## Zn(C2H5)2 adsorbed on Ir(111) precovered with 1.9 hfac per nm², 1.61 nm² cell, hfac: hexafluoroacetylacetonate
rev-vdW-DF2 results
remark: this method missed its lab check on clean surfaces; an adsorbed state may be short-lived; it may split as it lands; the clean surface's cell may differ in width
adsorption energy relative to that on the clean surface (positive = destabilized): 0.06 eV

## SiH2Cl adsorbate on tetragonal MoSi2(112) (Si termination) precovered with C6H6 at 1.8 nm⁻², periodic surface cell of 1.65 square nanometres
optB88-vdW//rev-vdW-DF2 results
remark: the same calculation in rev-vdW-DF2 missed its lab check on clean surfaces; an adsorbed state may be short-lived; the clean surface's cell may differ in width
adsorption energy relative to that on the clean surface (positive = destabilized): 0.09 eV

## atomic H adsorbed on Co/Si-terminated CoSi(100) precovered with 1.9 (Cp) per nm², 1.56 nm² cell
optB88-vdW//rev-vdW-DF2 results
remark: the same calculation in rev-vdW-DF2 missed its lab check on clean surfaces; the clean surface's cell may differ in width
adsorption energy relative to that on the clean surface (positive = destabilized): -0.06 eV

## SiHCl3 on Ru/Si-terminated RuSi(110) (CsCl type) with 14.4 Si/nm² precoverage, periodic surface cell of 0.97 square nanometres
RPBE//rev-vdW-DF2 results
remark: the same calculation in rev-vdW-DF2 missed its lab check on clean surfaces; an adsorbed state may be short-lived; it may split as it lands; it binds differently on the clean surface
adsorption energy relative to that on the clean surface (positive = destabilized): -0.31 eV

## AlH3(N(CH3)3) adsorbed on Al-terminated θ-CuAl2(001) precovered with 0.5 iPr-amd per nm², 1.83 nm² cell, iPr-amd: N,N'-diisopropylacetamidinate
optB88-vdW//rev-vdW-DF2 results
remark: the same calculation in rev-vdW-DF2 missed its lab check on clean surfaces; the clean surface's cell may differ in width
adsorption energy relative to that on the clean surface (positive = destabilized): 0.07 eV

## adsorbed SiH3N(CH3)2 on Si-terminated NiSi2(111) carrying 15.6 pre-adsorbed Ni per nm², periodic surface cell of 1.15 square nanometres
r2SCAN+rVV10//rev-vdW-DF2 results
remark: the same calculation in rev-vdW-DF2 missed its lab check on clean surfaces; it binds differently on the clean surface
adsorption energy relative to that on the clean surface (positive = destabilized): -1.74 eV

## CH3OH on Mo(110) in the presence of preadsorbed acac (2.3 ligands/nm²), 1.75 nm² cell, acac: acetylacetonate
rev-vdW-DF2 results
remark: this method missed its lab check on clean surfaces; the layer has a lower arrangement that the search missed; the clean surface's cell may differ in width
adsorption energy relative to that on the clean surface (positive = destabilized): -0.02 eV

## adsorbed SiHCl3 on Si-terminated TaSi2(10-12) carrying 15.7 pre-adsorbed F per nm², periodic surface cell of 1.53 square nanometres
r2SCAN+rVV10//rev-vdW-DF2 results
remark: the same calculation in rev-vdW-DF2 missed its lab check on clean surfaces; the surface itself rearranges; the layer rearranges into a lower form than its reference; an adsorbed state may be short-lived; the layer has a lower arrangement that the search missed; the search may have missed a lower arrangement of the layer; may include a further rebuilding of the surface
adsorption energy relative to that on the clean surface (positive = destabilized): -0.01 eV